monoclinic AgScTe₂ in C2/m was studied in AMSET without the carriers' screening of phonons (r²SCAN's bands fitted to HSE06's, with spin-orbit coupling), where its Fröhlich scattering fraction for electrons in the impurity-free crystal at 900 K equals 96 %, its AMSET peak σS² along the most favourable axis divided by σS² along the least favourable axis at equal n-type doping and 900 K equals 3.8, its AMSET-calculated best-axis power factor (PF) at 900 K, maximized over electron concentration equals 29.2 μW/(cm K²), its σ (AMSET, ne = 10¹⁹ cm⁻³, T = 900 K) equals 15 S/cm and its electron mobility at n = 10¹⁹ cm⁻³ and 900 K (AMSET) equals 9 cm2/V·s.
orthorhombic CsSn₃Sb₃ in Pnma (temperature: 900, bands: hse06, carriers: electrons, doping: 19) was studied in AMSET without the carriers' screening of phonons (r²SCAN's bands fitted to HSE06's, with spin-orbit coupling), where its Fröhlich scattering fraction for electrons in the impurity-free crystal at 900 K equals 77 %, its inverse electron lifetime due to polar phonons in the impurity-free crystal at 900 K equals 106.9 per ps and its thermoelectric power from AMSET for 10¹⁹ electrons/cm³ at 900 K equals -447 μV/K.
orthorhombic GeO in P2₁2₁2₁ was studied in AMSET without the carriers' screening of phonons (r²SCAN's bands fitted to HSE06's, with spin-orbit coupling), where its Fröhlich scattering fraction for electrons in the impurity-free crystal at 900 K equals 92 %, its AMSET peak σS² along the most favourable axis divided by σS² along the least favourable axis at equal n-type doping and 900 K equals 3.7, its AMSET-calculated best-axis power factor (PF) at 900 K, maximized over electron concentration equals 9.7 μW/(cm K²), its σ (AMSET, ne = 10¹⁹ cm⁻³, T = 900 K) equals 19 S/cm and its electron mobility at n = 10¹⁹ cm⁻³ and 900 K (AMSET) equals 12 cm2/V·s.
NaAlSn5 in P1 (temperature: 900, bands: hse06, carriers: electrons, doping: 19) was studied in AMSET without the carriers' screening of phonons (r²SCAN's bands fitted to HSE06's, with spin-orbit coupling), where its Fröhlich scattering fraction for electrons in the impurity-free crystal at 900 K equals 85 %, its inverse electron lifetime due to polar phonons in the impurity-free crystal at 900 K equals 24.0 per ps, its σ (AMSET, ne = 10¹⁹ cm⁻³, T = 900 K) equals 470 S/cm and its thermoelectric power from AMSET for 10¹⁹ electrons/cm³ at 900 K equals -244 μV/K.
monoclinic AgCu₂Sc₃Se₆ in C2/m was studied in AMSET without the carriers' screening of phonons (r²SCAN's bands fitted to HSE06's, with spin-orbit coupling), where its Fröhlich scattering fraction for electrons in the impurity-free crystal at 900 K equals 98 %, its AMSET peak σS² along the most favourable axis divided by σS² along the least favourable axis at equal n-type doping and 900 K equals 7.2, its AMSET-calculated best-axis power factor (PF) at 900 K, maximized over electron concentration equals 28.3 μW/(cm K²), its σ (AMSET, ne = 10¹⁹ cm⁻³, T = 900 K) equals 8 S/cm and its electron mobility at n = 10¹⁹ cm⁻³ and 900 K (AMSET) equals 5 cm2/V·s.
TlCuO in I4/m was studied in AMSET without the carriers' screening of phonons (r²SCAN's bands fitted to HSE06's, with spin-orbit coupling), where its Fröhlich scattering fraction for electrons in the impurity-free crystal at 900 K equals 98 %, its AMSET peak σS² along the most favourable axis divided by σS² along the least favourable axis at equal n-type doping and 900 K equals 2.6, its AMSET-calculated best-axis power factor (PF) at 900 K, maximized over electron concentration equals 7.4 μW/(cm K²), its σ (AMSET, ne = 10¹⁹ cm⁻³, T = 900 K) equals 30 S/cm and its electron mobility at n = 10¹⁹ cm⁻³ and 900 K (AMSET) equals 19 cm2/V·s.
Within AMSET without the carriers' screening of phonons (r²SCAN's bands fitted to HSE06's, with spin-orbit coupling), Sc6MoO12 in R-3 is found to have a Fröhlich scattering fraction for electrons in the impurity-free crystal at 900 K of 11 %, an AMSET peak σS² along the most favourable axis divided by σS² along the least favourable axis at equal n-type doping and 900 K of 4.1, an AMSET-calculated best-axis power factor (PF) at 900 K, maximized over electron concentration of 2.4 μW/(cm K²), a σ (AMSET, ne = 10¹⁹ cm⁻³, T = 900 K) of 1 S/cm and an electron mobility at n = 10¹⁹ cm⁻³ and 900 K (AMSET) of 0.0 cm2/V·s.
Within r²SCAN, wurtzite AlSb (temperature: 900, carriers: electrons, doping: 19) is found to have a Fröhlich scattering fraction for electrons in the impurity-free crystal at 900 K of 51 %, an inverse electron lifetime due to polar phonons in the impurity-free crystal at 900 K of 38.3 per ps, a σ (AMSET, ne = 10¹⁹ cm⁻³, T = 900 K) of 85 S/cm, an electron DP constant of 4.7 eV, an ε_inf specified in the AMSET settings of 10.0 and a static dielectric constant εs (AMSET input) of 11.4.
monoclinic Zn₂Ni₃O₈ in C2/m was studied in AMSET without the carriers' screening of phonons (r²SCAN's bands fitted to HSE06's, with spin-orbit coupling), where its Fröhlich scattering fraction for electrons in the impurity-free crystal at 900 K equals 93 %, its AMSET peak σS² along the most favourable axis divided by σS² along the least favourable axis at equal n-type doping and 900 K equals 2.1, its AMSET-calculated best-axis power factor (PF) at 900 K, maximized over electron concentration equals 19.8 μW/(cm K²), its σ (AMSET, ne = 10¹⁹ cm⁻³, T = 900 K) equals 5 S/cm and its electron mobility at n = 10¹⁹ cm⁻³ and 900 K (AMSET) equals 3 cm2/V·s.
Within AMSET without the carriers' screening of phonons (r²SCAN's bands fitted to HSE06's, with spin-orbit coupling), tetragonal Ag₂MgSnTe₄ in I4̄ (temperature: 900, bands: hse06, carriers: electrons, doping: 19) is found to have a Fröhlich scattering fraction for electrons in the impurity-free crystal at 900 K of 83 %, an inverse electron lifetime due to polar phonons in the impurity-free crystal at 900 K of 74.9 per ps and a thermoelectric power from AMSET for 10¹⁹ electrons/cm³ at 900 K of -329 μV/K.
WMoO6 in R3 (temperature: 900, bands: hse06, carriers: electrons, doping: 19) was studied in AMSET without the carriers' screening of phonons (r²SCAN's bands fitted to HSE06's, with spin-orbit coupling), where its Fröhlich scattering fraction for electrons in the impurity-free crystal at 900 K equals 82 %, its inverse electron lifetime due to polar phonons in the impurity-free crystal at 900 K equals 421.1 per ps, its σ (AMSET, ne = 10¹⁹ cm⁻³, T = 900 K) equals 4 S/cm and its thermoelectric power from AMSET for 10¹⁹ electrons/cm³ at 900 K equals -569 μV/K.
Within AMSET without the carriers' screening of phonons (r²SCAN's bands fitted to HSE06's, with spin-orbit coupling), alpha-CdP₂ is found to have a Fröhlich scattering fraction for electrons in the impurity-free crystal at 900 K of 93 %, an AMSET peak σS² along the most favourable axis divided by σS² along the least favourable axis at equal n-type doping and 900 K of 4.1, an AMSET-calculated best-axis power factor (PF) at 900 K, maximized over electron concentration of 39.9 μW/(cm K²), a σ (AMSET, ne = 10¹⁹ cm⁻³, T = 900 K) of 21 S/cm and an electron mobility at n = 10¹⁹ cm⁻³ and 900 K (AMSET) of 13 cm2/V·s.